reaction of IrCl(CO)3 with SiH4 to form Ir(SiH3)(CO)3 and HCl in the gas phase by PW6B95-D3(BJ)//ωB97X-D3(BJ) (remark: not checked against measurements) -> 298 K enthalpy of the transition structure for elementary step 1 of 2 on the singlet PES relative to infinitely separated reactants 42.7 kJ/mol
gas-phase reaction Hf(CH3O)(MeCp)2(CH3) + Si(NH2)4 → Hf(MeCp)2(CH3)(NH2) + Si(NH2)3(OCH3), second reactant: a molecular model of an amino group; surface modeled: silicon nitride by PW6B95-D3(BJ)//ωB97X-D3(BJ) (remark: not checked against measurements) -> 298 K enthalpy of the transition structure for elementary step 1 of 2 on the singlet PES relative to infinitely separated reactants -6.5 kJ/mol
gas-phase reaction SiCl(CH3)3 + Si(NH2)(OSiH3)3 → Si(CH3)3(NH2) + SiCl(OSiH3)3, second reactant: a molecular model of an amino group on oxide; surface modeled: silicon oxynitride by ωB97M-V//ωB97X-D3(BJ) (remark: not checked against measurements) -> 298 K enthalpy of the transition structure for elementary step 2 of 2 on the singlet PES relative to infinitely separated reactants 33.4 kJ/mol
the gas-phase ligand exchange Rh(CH2CHCH2)3 + BH3 → RhH(CH2CHCH2)2 + BH2CH2CHCH2 by PW6B95-D3(BJ)//ωB97X-D3(BJ) (remark: not checked against measurements; a lower saddle may exist) -> 298 K enthalpy of the transition structure for elementary step 2 of 2 on the singlet PES relative to infinitely separated reactants -20.5 kJ/mol
exchange reaction SiF4(g) + Al(CH3)2Cl(g) → SiClF3(g) + Al(CH3)2F(g) by r²SCAN-D4//ωB97X-D3(BJ) (remark: not checked against measurements) -> 298 K enthalpy of the transition structure for elementary step 2 of 2 on the singlet PES relative to infinitely separated reactants 8.8 kJ/mol
gas-phase addition Ta((CH3)3CN)(N(CH3)2)3 + BH3 → TaH(BH2NC(CH3)3)(N(CH3)2)3 by PBE0-D3(BJ)//ωB97X-D3(BJ) (remark: not checked against measurements; part of the path wasn't followed, so the barrier may be higher) -> 298 K enthalpy of the transition structure for elementary step 2 of 2 on the singlet PES relative to infinitely separated reactants -109.2 kJ/mol
the gas-phase addition MoO2Br2 + BH3 → MoH(O)(BH2O)Br2 by PW6B95-D3(BJ)//ωB97X-D3(BJ) (remark: not checked against measurements) -> 298 K enthalpy of the transition structure for elementary step 2 of 2 on the singlet PES relative to infinitely separated reactants -62.5 kJ/mol
exchange reaction TiCl4(g) + Al(C2H5)3(g) → Ti(C2H5)Cl3(g) + Al(C2H5)2Cl(g) by PBE0-D3(BJ)//ωB97X-D3(BJ) (remark: not checked against measurements) -> 298 K enthalpy of the transition structure for elementary step 2 of 2 on the singlet PES relative to infinitely separated reactants -30.3 kJ/mol
Cu(acac)2 + AlH3 → CuH(acac) + AlH2(acac) ligand-transfer reaction in the gas phase, acac: acetylacetonate by PBE0-D3(BJ)//ωB97X-D3(BJ) (remark: not checked against measurements; a far lower saddle may exist) -> transition-state enthalpy at 298 K (relative to the separated reactants, doublet path, step 2 of 2) -117.9 kJ/mol
gas-phase oxidative addition of H2 to MoCl4 to form MoH2Cl4 by ωB97M-V//ωB97X-D3(BJ) (remark: this method missed its lab check on activation energies; part of the path wasn't followed, so the barrier may be higher) -> enthalpy of the singlet transition state relative to the separated reactants at 298 K 212.3 kJ/mol
exchange reaction Rh(CH2CHCH2)3(g) + AlH3(g) → RhH(CH2CHCH2)2(g) + AlH2(CH2CHCH2)(g) by r²SCAN-D4//ωB97X-D3(BJ) (remark: not checked against measurements; one step's saddle wasn't found in DFT) -> 298 K enthalpy of the transition structure for elementary step 1 of 2 on the singlet PES relative to infinitely separated reactants -23.7 kJ/mol
gas-phase reaction between MoO2I2 and NH3 yielding the addition product Mo(NH2O)(OH)I2 by CCSD(T)//ωB97X-D3(BJ) (remark: not checked against measurements; part of the path wasn't followed, so the barrier may be higher; its basis overbinds saddles with such heavy atoms, so the barrier is probably too low) -> enthalpy of the transition state at 298 K relative to the separated reactants for step 2 of 2 on the triplet pathway 320.1 kJ/mol
exchange reaction Ti(CH3)Cl3(g) + AlH3(g) → TiHCl3(g) + AlH2(CH3)(g) by CCSD(T)//ωB97X-D3(BJ) (remark: not checked against measurements; a lower saddle may exist; its basis overbinds saddles with such heavy atoms, so the barrier is probably too low) -> 298 K enthalpy of the transition structure for elementary step 1 of 2 on the singlet PES relative to infinitely separated reactants 0.5 kJ/mol
gas-phase ligand exchange Cu(iPr-amd) + AlCl3 → CuCl + Al(iPr-amd)Cl2, iPr-amd: N,N'-diisopropylacetamidinate by ωB97M-V//ωB97X-D3(BJ) (remark: not checked against measurements) -> 298 K enthalpy of the transition structure for elementary step 2 of 2 on the singlet PES relative to infinitely separated reactants -233.8 kJ/mol
exchange reaction MoO2Cl2(g) + AlH3(g) → MoH(O)2Cl(g) + AlH2Cl(g) by r²SCAN-D4//ωB97X-D3(BJ) (remark: not checked against measurements) -> 298 K enthalpy of the transition structure for elementary step 2 of 2 on the singlet PES relative to infinitely separated reactants -52.8 kJ/mol
the gas-phase ligand exchange TiI4 + Al(N(CH3)2)3 → Ti(N(CH3)2)I3 + Al(N(CH3)2)2I by r²SCAN-D4//ωB97X-D3(BJ) (remark: not checked against measurements; part of the path wasn't followed, so the barrier may be higher) -> enthalpy of the singlet transition state relative to the separated reactants at 298 K -10.9 kJ/mol